First-principles data

Task: estimate the HISS result for TiAgF6 (space group P-1) (+1% biaxial strain in the (001) plane).
Answer: net magnetic moment μ 0.1 μB per atom

Q: What does r2SCAN give for TiMnNiAl (space group #216) (remark: without LO-TO splitting)?
A: The ω_max(Γ) is 349 cm-1.